Calculated properties

When YSbOI in R3m is calculated with r2SCAN, the formation energy is -2.17 eV per atom.
When Ca<sub>2</sub>Fe<sub>3</sub>As<sub>4</sub> in P2/c is calculated with r2SCAN, the density is 5.28 g/cm³, the cohesive energy is 3.90 eV/atom and the states at Fermi level is 0.31 per eV per atom.
We ran r²SCAN+U on LuCr(BO3)2 in R-3 and found that its density is 5.77 g/cm³ and its energy above competing phases is 7 meV/atom.
We ran r2SCAN on EuRe<sub>2</sub>Si<sub>2</sub> in I4/mmm and found that its volume is 17.6 Å³ per atom.
When HfBeZn in P63/mmc is calculated with r²SCAN+rVV10, the bulk modulus is 132 GPa.
We ran r2SCAN on Ta<sub>4</sub>CoSi (112) in I422 (no spin) and found that its surface energy is 2.90 J/m².
When HfCo<sub>3</sub>BeB in P6/mmm is calculated with r2SCAN, the calculated band gap is 0.00 eV.
When scandium oxyfluoride (ScOF) in I4<sub>1</sub>md is calculated with HSE06, the calculated band gap is 6.46 eV.